First-principles data

| crystal | symmetry | functional | result |
|---|---|---|---|
| Pd9CuSb2 | P4/mmm, No. 123 | r2SCAN | Pd-4d N(E_F) per eV per Pd atom 0.61; Cu-3d N(E_F) per eV per Cu atom 0.24; Sb-5s N(E_F) per eV per Sb atom 0.066; Sb-5p N(E_F) per eV per Sb atom 0.22 |
| Rb2YAcO4 | P2/m, No. 10 | r²SCAN shifted to the HSE06 gap | index of refraction at 589 nm for light polarized perpendicular to the ab-plane 1.82; refractive index for 589 nm light polarised parallel to the b-axis 1.88; n_a(589 nm) 1.89 |
| Ce2Te4O11Cl2 | P-1, No. 2 | r²SCAN shifted to the HSE06 gap | n_∞ 2.06; ε_inf 4.25; RI at 589 nm 2.17; long-wavelength refractive-index anisotropy 0.178; Δn at 589 nm 0.221; V_d 11 |
| Y2FeIrSi2 | P-4m2, No. 115 | r2SCAN | shear modulus 67.3 GPa; modulus of elasticity in tension 167 GPa; Poisson's ratio σ 0.24; density ρ 7.26 g/cm^3; bulk modulus under hydrostatic loading 106 GPa; universal anisotropy index A^U 0.45 |
| La2RhIn | Pnma, No. 62 | r2SCAN | interband ε_2 averaged over 800–2500 nm 34 |
| NaTlNpCl5 | C2/c | r²SCAN+rVV10 shifted to the HSE06 gap | n_∞ 1.73; ε_inf 2.99; RI at 589 nm 1.76; long-wavelength refractive-index anisotropy 0.047; Δn at 589 nm 0.049; V_d 34 |
| Li4RhO4 | P-1, No. 2 | r2SCAN | distance to the convex hull 0.0 meV per atom; cohesive energy 4.29 eV atom⁻¹; density ρ 3.54 g/cm^3 |
| C2H3KN10O3 | P2_1/c, No. 14 | r²SCAN+rVV10 | distance to the convex hull 454 meV per atom; cohesive energy 4.36 eV atom⁻¹; density ρ 1.98 g/cm^3 |
| C15H12N2O2 | Cc, No. 9 | r²SCAN+rVV10 | N 2p PDOS per atom integrated over occupied states 3.5; occupied N 2p band centre relative to the VBM -3.39 eV |
| TlCaMnCl5 | C2/c, No. 15 | r²SCAN+SOC | magnetocrystalline anisotropy K 0.022 MJ/m³; E_MAE 0.031 meV per magnetic atom |
| Sr2B2O5 | P2_1/c, No. 14 | r²SCAN+SOC | magnitude of the valence-band spin splitting 0.00 meV; valence-band spin-splitting coefficient α 0.00 eV Å; CB spin splitting 0.00 meV; spin-splitting parameter α of the conduction band 0.00 eV Å |
| Eu2AlSbO7 | Imma, No. 74 | r2SCAN | mean atomic volume 12 Å³ per atom |